hybrid DFT (HSE06) run on cubic BeHg₃S₄ (P4̄3m) finished: c44 = 35.18 GPa, ν (Hill average) = 0.332, longitudinal wave speed cL in a polycrystal = 3.855 km/s, shear sound speed (polycrystalline) = 1.933 km/s, θD from elastic constants = 228.9 K
DFT (r2SCAN) run on LiLuNiSi (F-43m) finished: c44 = 63.59 GPa, ν (Hill average) = 0.261, longitudinal wave speed cL in a polycrystal = 4.954 km/s, shear sound speed (polycrystalline) = 2.816 km/s, θD from elastic constants = 385.6 K
MACE-MPA-0 (machine-learned potential) run on trigonal Co₂AlSn₂ (P3̄m1) finished: c44 = 64.29 GPa, ν (Hill average) = 0.301, longitudinal wave speed cL in a polycrystal = 5.179 km/s, shear sound speed (polycrystalline) = 2.762 km/s, θD from elastic constants = 363.7 K
PET-OMat-S (machine-learned potential) run on FeRhPdMn (I-4m2) (remark: doubtful: it relaxed to a cell whose proportions differ from the given one's by over 8%) finished: c44 = 90.07 GPa, ν (Hill average) = 0.363, longitudinal wave speed cL in a polycrystal = 4.644 km/s, shear sound speed (polycrystalline) = 2.151 km/s, θD from elastic constants = 297.4 K
MACE-MPA-0 (machine-learned potential) run on rhombohedral CaLa₂ZrO₆ (R3̄) finished: c44 = 44.26 GPa, ν (Hill average) = 0.246, longitudinal wave speed cL in a polycrystal = 5.346 km/s, shear sound speed (polycrystalline) = 3.103 km/s, θD from elastic constants = 411.6 K
SevenNet-0 (machine-learned potential) run on rhombohedral SrRhBr₆ (R3̄m) finished: c44 = 8.30 GPa, ν (Hill average) = 0.356, longitudinal wave speed cL in a polycrystal = 2.135 km/s, shear sound speed (polycrystalline) = 1.009 km/s, θD from elastic constants = 103.3 K
SevenNet-l3i5 (machine-learned potential) run on trigonal VNb₃C₂N₂ (P3m1) finished: c44 = 101.7 GPa, ν (Hill average) = 0.309, longitudinal wave speed cL in a polycrystal = 8.010 km/s, shear sound speed (polycrystalline) = 4.208 km/s, θD from elastic constants = 634.3 K
PET-OMAD-S (machine-learned potential) run on MgHg2S3 (P-3m1) finished: c44 = 5.58 GPa, ν (Hill average) = 0.414, longitudinal wave speed cL in a polycrystal = 3.501 km/s, shear sound speed (polycrystalline) = 1.339 km/s, θD from elastic constants = 168.3 K